Calculated properties

amorphous In-Ga-Zn oxide (In:Ga:Zn = 2:1:3), Zn atom (bonded to 4 O at 1.94 to 2.05 Å), defect-free, quenched sample 6
functional: r2SCAN
remark: such values missed their lab check; a learned potential made the glass
nuclear quadrupole coupling constant C_Q of ⁶⁷Zn: 23.7 MHz
electric-field-gradient (EFG) asymmetry η: 0.43

amorphous ternary oxide containing gallium and zinc in a mole ratio of 1 to 2, Zn atom (bonded to 4 O; 3.22 Å from the defect) at an O vacancy holding one H (charge +1; as H on metal; the missing O was bonded to 1 Ga and 3 Zn; nearest metals Zn at 1.8 Å, Zn at 1.9 Å, Zn at 2.8 Å, Ga at 3.0 Å and Zn at 3.2 Å)
functional: HSE06 on r2SCAN geometries
remark: such values missed their lab check; a learned potential made the glass; includes a lasting rearrangement of the glass
nuclear quadrupole coupling constant C_Q of ⁶⁷Zn: -17.0 MHz

amorphous indium gallium zinc oxide with an atomic ratio of In:Ga:Zn = 1:1:4, Zn atom (bonded to 4 O; 3.13 Å from the defect) at an O vacancy holding one H (charge +1; as H on metal; the missing O was bonded to 2 Ga and 2 Zn; nearest metals Ga at 1.8 Å, Ga at 1.9 Å, Zn at 2.5 Å, Zn at 2.7 Å and Zn at 3.3 Å)
functional: HSE06 on r2SCAN geometries
remark: such values missed their lab check; a learned potential made the glass; includes a lasting rearrangement of the glass; the sign means little, as η is near 1
nuclear quadrupole coupling constant C_Q of ⁶⁷Zn: 22.5 MHz

amorphous indium gallium zinc oxide with an atomic ratio of In:Ga:Zn = 2:3:1, Zn atom (bonded to 4 O; 3.20 Å from the defect) at interstitial H (charge +1; as a hydroxyl; nearest metals Ga at 2.6 Å, In at 2.7 Å, In at 2.7 Å, Zn at 3.2 Å and Ga at 3.2 Å)
functional: HSE06 on r2SCAN geometries
remark: such values missed their lab check; a learned potential made the glass; includes a lasting rearrangement of the glass; the sign means little, as η is near 1
nuclear quadrupole coupling constant C_Q of ⁶⁷Zn: -29.2 MHz

amorphous ternary oxide containing gallium and zinc in a mole ratio of 1 to 5, Zn atom (neighbours O at 1.94, 1.95 and 2.01 Å; H at 1.61 Å; nearest metal Zn at 2.93 Å; 1.61 Å from the defect) at interstitial H (charge -1; as H on metal; nearest metals Zn at 1.6 Å, Ga at 1.7 Å, Ga at 3.1 Å, Zn at 3.2 Å and Zn at 3.4 Å)
functional: LAK on r2SCAN geometries
remark: such values missed their lab check; a learned potential made the glass; usually not the lowest form at this charge
nuclear quadrupole coupling constant C_Q of ⁶⁷Zn: -10.1 MHz
electric-field-gradient (EFG) asymmetry η: 0.27

amorphous indium gallium zinc oxide with an atomic ratio of In:Ga:Zn = 1:3:2, Zn atom (bonded to 4 O; to 5 O without the defect; 3.35 Å from the defect) at an O vacancy holding two H (charge 0; as two H on metals; the missing O was bonded to 2 Ga and 2 Zn; nearest metals Zn at 1.9 Å, Ga at 2.0 Å, Ga at 2.1 Å, Zn at 2.4 Å and Zn at 3.4 Å)
functional: HSE06 on r2SCAN geometries
remark: such values missed their lab check; a learned potential made the glass; the sign means little, as η is near 1
nuclear quadrupole coupling constant C_Q of ⁶⁷Zn: -7.2 MHz

amorphous indium gallium zinc oxide with an atomic ratio of In:Ga:Zn = 1:4:1, Zn atom (bonded to 4 O; 3.53 Å from the defect) at interstitial H (charge -1; as H on metal; nearest metals Ga at 1.7 Å, Zn at 1.8 Å, Ga at 2.8 Å, Ga at 3.0 Å and Ga at 3.1 Å)
functional: r2SCAN
remark: such values missed their lab check; a learned potential made the glass; usually not the lowest form at this charge
nuclear quadrupole coupling constant C_Q of ⁶⁷Zn: -24.9 MHz
electric-field-gradient (EFG) asymmetry η: 0.58

amorphous In-Ga-Zn oxide (In:Ga:Zn = 1:3:6), Zn atom (bonded to 4 O; 3.60 Å from the defect) at interstitial H (charge -1; as a hydroxyl; nearest metals Zn at 2.3 Å, Zn at 2.5 Å, Ga at 2.6 Å, Ga at 2.6 Å and Zn at 2.7 Å)
functional: r2SCAN
remark: such values missed their lab check; a learned potential made the glass; it may ionize in a larger cell; metals trap two of the electrons, and in HSE06 such forms are almost never as stable as charge +1
nuclear quadrupole coupling constant C_Q of ⁶⁷Zn: -25.5 MHz
electric-field-gradient (EFG) asymmetry η: 0.58

a-InGaZnO₄ (cooling rate 3 K/ps), Zn atom (bonded to 4 O at 1.90 to 2.11 Å), melt-quench model no. 6, without defects
functional: r2SCAN
remark: such values missed their lab check; a learned potential made the glass
nuclear quadrupole coupling constant C_Q of ⁶⁷Zn: 25.3 MHz
electric-field-gradient (EFG) asymmetry η: 0.72

amorphous ternary oxide containing indium and zinc in a mole ratio of 1 to 5, Zn atom (bonded to 4 O; 2.75 Å from the defect) at an O vacancy (charge +2; the missing O was bonded to 1 In and 3 Zn; nearest metals Zn at 2.4 Å, Zn at 2.5 Å, Zn at 2.7 Å, Zn at 3.1 Å and In at 3.1 Å)
functional: r2SCAN
remark: such values missed their lab check; a learned potential made the glass; includes a lasting rearrangement of the glass; the sign means little, as η is near 1
nuclear quadrupole coupling constant C_Q of ⁶⁷Zn: -31.7 MHz
electric-field-gradient (EFG) asymmetry η: 0.90

amorphous ternary oxide containing indium and zinc in a mole ratio of 1 to 2, Zn atom (neighbours O at 1.93, 1.94, 2.01 and 2.05 Å; nearest metal Zn at 2.85 Å; 2.39 Å from the defect) at interstitial H (charge +1; as a hydroxyl; nearest metals Zn at 2.4 Å, Zn at 2.4 Å, Zn at 2.5 Å, Zn at 2.6 Å and In at 2.8 Å)
functional: HSE06 on r2SCAN geometries
remark: such values missed their lab check; a learned potential made the glass; the sign means little, as η is near 1
nuclear quadrupole coupling constant C_Q of ⁶⁷Zn: -24.1 MHz
electric-field-gradient (EFG) asymmetry η: 0.88

amorphous Ga-Zn oxide (Ga:Zn = 1:1), Zn atom (bonded to 4 O at 1.94 to 2.11 Å), defect-free, quenched sample 3
functional: HSE06 on r2SCAN geometries
remark: such values missed their lab check; a learned potential made the glass; the sign means little, as η is near 1
nuclear quadrupole coupling constant C_Q of ⁶⁷Zn: -29.1 MHz

amorphous indium gallium zinc oxide with an atomic ratio of In:Ga:Zn = 1:2:1, Zn atom (bonded to 4 O at 1.89 to 2.11 Å), melt-quench model no. 7, without defects
functional: HSE06 on r2SCAN geometries
remark: such values missed their lab check; a learned potential made the glass; the sign means little, as η is near 1
nuclear quadrupole coupling constant C_Q of ⁶⁷Zn: 24.2 MHz

amorphous indium gallium zinc oxide with an atomic ratio of In:Ga:Zn = 5:1:6, Zn atom (bonded to 4 O; 3.08 Å from the defect) at interstitial H (charge +1; as a hydroxyl; nearest metals In at 2.6 Å, Zn at 2.7 Å, In at 2.8 Å, In at 2.8 Å and Ga at 2.9 Å)
functional: LAK on r2SCAN geometries
remark: such values missed their lab check; a learned potential made the glass
nuclear quadrupole coupling constant C_Q of ⁶⁷Zn: 9.2 MHz

amorphous ternary oxide containing indium and zinc in a mole ratio of 1 to 3, Zn atom (bonded to 4 O; 3.36 Å from the defect) at an O vacancy holding one H (charge +1; as H on metal; the missing O was bonded to 4 Zn; nearest metals Zn at 1.9 Å, Zn at 2.0 Å, Zn at 2.1 Å, Zn at 2.7 Å and Zn at 3.4 Å)
functional: r2SCAN
remark: such values missed their lab check; a learned potential made the glass
nuclear quadrupole coupling constant C_Q of ⁶⁷Zn: 31.4 MHz
electric-field-gradient (EFG) asymmetry η: 0.71

amorphous indium gallium zinc oxide with an atomic ratio of In:Ga:Zn = 1:1:2, Zn atom (bonded to 4 O at 1.90 to 2.10 Å), melt-quench model no. 7, without defects
functional: r2SCAN
remark: such values missed their lab check; a learned potential made the glass
nuclear quadrupole coupling constant C_Q of ⁶⁷Zn: -20.7 MHz
electric-field-gradient (EFG) asymmetry η: 0.61